First-principles data

When one impact of a neutral 25 eV Ar atom on Si(111), with one H on each top Si atom, after 7.8 exchanges per nm² of H for Cl (incident along the normal, on a line that passes 1.72 Å from Cl 2.1 Å above the top and 1.72 Å from Si at the top, slab at 0 K, depths below the host's highest atom, negative above it) is calculated with r2SCAN molecular dynamics (remark: one trajectory, not a mean), the kinetic energy of the impinging particle at a simulation time of 1.2 fs is 25.02 eV, the kinetic energy of the impinging particle at a simulation time of 7.1 fs is 24.96 eV, the kinetic energy of the impinging particle at a simulation time of 13 fs is 24.38 eV, the kinetic energy of the impinging particle at a simulation time of 19.1 fs is 21.99 eV, the kinetic energy of the impinging particle at a simulation time of 24.3 fs is 18.63 eV and the kinetic energy of the impinging particle at a simulation time of 25.7 fs is 17.85 eV.
We ran r2SCAN molecular dynamics on one impact of a neutral 5 eV F atom on reconstructed amorphous SiO2 with F (incident along the normal, on a line that passes 0.56 Å from F 1.4 Å below the top and 0.92 Å from Si 2.3 Å below the top, slab at 0 K, depths below the host's highest atom, negative above it) (remark: one trajectory, not a mean; a learned potential made the glass) and found that its kinetic energy of the impinging particle at a simulation time of 1.3 fs is 5.02 eV, its kinetic energy of the impinging particle at a simulation time of 10.1 fs is 5.05 eV, its kinetic energy of the impinging particle at a simulation time of 19 fs is 4.01 eV, its kinetic energy of the impinging particle at a simulation time of 23.7 fs is 1.99 eV, its kinetic energy of the impinging particle at a simulation time of 37.5 fs is 0.68 eV and its kinetic energy of the impinging particle at a simulation time of 58.8 fs is 0.93 eV.
We ran r2SCAN molecular dynamics on one impact of a neutral 50 eV Ar atom on initially bare monoclinic HfO2(-111), after adding 10.7 HF per nm² (incident along the normal, on a line that passes 1.26 Å from H 0.3 Å below the top and 1.79 Å from F 0.2 Å below the top, slab at 0 K, at the moment of the greatest force on the projectile) (remark: the total energy wasn't well conserved; one trajectory, not a mean) and found that its kinetic energy (KE) of the impinging particle is 25.90 eV.